DFT results

1. Cs2CuVS4 [Fddd], compare: mixture: DFT (PBEsol) GGA-PBEsol atomic volume 28.20 Å³ per atom, E_f (PBEsol) -1.081 eV atom⁻¹